Rb4HCl3 (Cmmm, #65) by DFT-HSE06 → calculated least direct gap 4.99 eV, calculated band gap with spin-orbit coupling 4.78 eV